## CsPbI3 (space group No. 221)
DFT (LDA) results
calculated band gap: 1.17 eV